Calculated properties

At the PBE+D3(BJ) level, a free-standing 2D crystal of ordered InSe₀.₅S₀.₅ (space group No. 8) (2L) (remark: doubtful) shows an IP of 5.89 eV.
At the GGA-PBEsol level, the Cu_Zn defect in BCT-ZnO (dopant: Cu, 12.5%) shows a total spin moment ms of the cell of 1 Bohr magnetons and a max. atomic spin moment ms of 0.558 Bohr magnetons.
According to MACE-MPA-0 (machine-learned potential), Ga6P5As (space group C2) (remark: without LO-TO splitting) has a highest Γ-point phonon frequency of 358 1/cm.
According to HSE06@PBE, a (112̄0) slab of GaAlO₃ (space group No. 161) (film 9.8 angstroms in thickness) has an IP of 8.40 eV.
At the PBE0 level, Rb2CaSnCl5Br (space group Amm2) (remark: doubtful: it includes the strain energy of another functional's geometry) shows a mixing enthalpy with respect to Cmmm Rb₂Ca₂Cl₅Br and Cmmm Rb₂Sn₂Cl₅Br of 8.503 meV/atom.
At the DFT-LDA level, a (010) slab of NbMo (space group No. 65) (film 11.5 angstroms in thickness) shows a work function Φ of 5.01 eV.
According to mBJ, Cd3Mg3Zn2S5Se3 (space group Cm) has an effective mass of electrons of 0.27 m0.
At the r²SCAN level, the Vac_Pt⁰ defect in Sn₂PtS₄Se₂ (space group No. 164) (36-atom supercell) shows a computed widest gap in the density of states around EF of 0.335 eV and a computed E_gap (HOMO-LUMO) of 0.335 eV.